Simulation summary

With r2SCAN meta-GGA, we obtain for P2 Ru3 (No. 164) a density of 8.81 g/cm³, an energy above competing phases of -40 meV/atom, a cohesive energy of 5.68 eV/atom and a states at Fermi level of 0.44 per eV per atom.
Calculations on Mg1 Pd2 Zn1 (No. 123) with DFT (PBEsol) yield a density of 8.70 g/cm³ and a states at Fermi level of 0.23 per eV per atom.
With r2SCAN meta-GGA, we obtain for Si3O4NCl (Cm) a density of 2.70 g/cm³, an energy above competing phases of 32 meV/atom and a cohesive energy of 5.93 eV/atom.
Calculations on Ba4 Bi5 Te3 (No. 123) with r2SCAN meta-GGA yield a density of 7.17 g/cm³, an energy above competing phases of 171 meV/atom, a cohesive energy of 3.29 eV/atom and a states at Fermi level of 0.36 per eV per atom.